Computed values

Formula; Space group; System; Functional; Remark; Result
α-cristobalite SiO2(101) with 4.9 single silanols per nm²; -; "band of the Si-O stretch of OH bonded to Si (mixed with the motion of the slab's own bonds; bend of OH bonded to Si; 2 modes per cell) at the reacting site before the step O-SiMe3* + ZnEt2 → O-ZnEt* + SiMe3Et (earlier: SiMe3(NMe2) binds at O-H and loses NMe2 as HNMe2), 1.6 nm² cell"; PBEsol; -; mean length of the stretching bonds 1.634 Å
Ga-substituted Ti5Si3(0001) (one Si replaced in the terminating Si/Ti plane); -; -; rev-vdW-DF2; this method missed its lab check on pure metals; "substitution energy (Ga taken from gaseous GaH3 minus 3/2 H2, Si returned to solid Si) -0.82 eV; segregation energy (from the like site 5.1 Å deep, negative if this site is favored) -0.17 eV"
hydroxylated β-Ga2O3(010) (5.8 terminal OH/nm², 5.8 bridging OH/nm²); -; "Hf atom (in C11H25HfN3; bonded to 3 N and 5 C, and to O of the surface) of reacted HfCp(NMe2)3 (turned into C11H25HfN3 (with H2 from the slab, on O)), adsorbed at a surface density of 0.73 × 10¹⁴ per cm²"; r2SCAN+rVV10; other products may be lower; "shortest bond length Hf-N 2.08 Å; longest bond length Hf-N 2.43 Å; shortest bond length Hf-C 2.47 Å; longest bond length Hf-C 2.54 Å; bond length Hf-O (to the surface) 1.94 Å; height above the adsorbate-free surface's top heavy atom 1.7 Å"
HfZrO4; Pc; La on Zr's site next to Y on Zr's site, polar orthorhombic phase, Hf and Zr in alternate (001) planes, charge -1, spin 1/2, about C1 symmetry, nucleus: O with 1 Hf at 2.06 Å, 1 O at 2.12 Å, 1 Y at 2.23 Å and 1 La at 2.29 Å, with the most spin; DD-PBE0 on HSE06 geometries; this charge is never the stable one; "isotropic ¹⁷O hyperfine coupling a -53.6 MHz; axial ¹⁷O hyperfine coupling b (A∥ = a + 2b) -87.7 MHz; quadrupole coupling eQVzz/h of ¹⁷O -9.50 MHz; net spin on the atom (in its Voronoi cell) 0.538 electrons"